Calculated properties

formula  symmetry  theory  energy of mixing from Al5N3O3 and Ga5N3O3 in the Pmm2 structure [meV/atom]
Al4GaN3O3  Pmm2  vdW-DF-cx  -36.75